Simulation summary

Formula & Space group & Theory & Result \\
\hline
Mn3Pd12In & P4/mmm & r2SCAN meta-GGA & N_3d(E$_F$) of Mn in states/(eV·Mn atom) 0.23; N_4d(E$_F$) of Pd in states/(eV·Pd atom) 0.84; N_5s(E$_F$) of In in states/(eV·In atom) 0.16; N_5p(E$_F$) of In in states/(eV·In atom) 0.22 \\
ScZr2Ga2 & P4/mbm & r2SCAN meta-GGA & Ga–Ga nearest-neighbor distance 2.53 Å; shortest Zr–Ga bond length 2.81 Å; shortest Sc–Ga bond length 2.87 Å \\
triclinic ordered In$_{0.5}$Ga$_{1.5}$O$_3$ & P$\bar{1}$ & r2SCAN meta-GGA & hole effective mass at 17° from the normal to the ab plane 2.4 mₑ; m$_h$* (13° from b*) 10 mₑ; hole eff. mass (13° from a) 16 mₑ \\
KPrPdO3 & C2/m & r2SCAN meta-GGA & electric field gradient V$_{zz}$ at K -0.92 ×10²¹ V/m²; EFG asymmetry parameter η at the K site 0.18; unsigned quadrupole coupling constant (QCC) of K 1.34 MHz; highest NQR transition frequency for K 0.676 MHz \\
tetragonal Pt4 Rh4 Sn1 & I4/mmm & r2SCAN meta-GGA & enthalpy of formation -0.15 eV atom⁻¹ \\
Ti$_2$IBr$_3$ & Pmn2$_1$ & r2SCAN+U+rVV10 & enthalpy of formation -1.34 eV atom⁻¹ \\
C13H7Cl3O2 & P-1 & r2SCAN+rVV10 & K/μ 2.39; longitudinal acoustic velocity 3.06 km s⁻¹; v$_t$ 1.59 km s⁻¹; average speed of sound 1.78 km s⁻¹; Debye temperature 231 K; κ$_{ph}$,min 0.66 W/mK \\
trigonal Fe1 K3 Np2 O9 & P$\bar{3}$m1 & r2SCAN meta-GGA & hole effective mass in the ab plane 17 mₑ \\